a-SiO₂ with a surface OH coverage of 4.1 per nm², MoCl5 adsorbed on a full inhibitor layer of HCOOH (bound by HCOOH + OH* → CHO2* + H2O; 4.1 per nm²), slab cell with a surface area of 1.45 nm² | HSE06-D3(BJ)//r2SCAN+rVV10 (remark: not checked against measurements; one patch of a glass that a learned potential made; the slab has a lower form) | molecular adsorption energy (negative if bound): -0.96 eV